First-principles data

Within rev-vdW-DF2, the band of the bend of OH bonded to Si (the lower in wavenumber of 2 such; one mode per cell) at the reacting site after the step O-Ru(C5H5)* + H2O + H2O → O-Ru(OH)* + CpH + H2O (earlier: RuCp2 binds at O-H and loses Cp as CpH) on hydroxylated α-cristobalite SiO2(101) (single silanols, 4.9 OH/nm²) (A_cell = 1.6 nm²) (remark: such values missed their lab check in r2SCAN+rVV10; the product may have lower forms) is found to have a harmonic frequency of 951 cm^-1.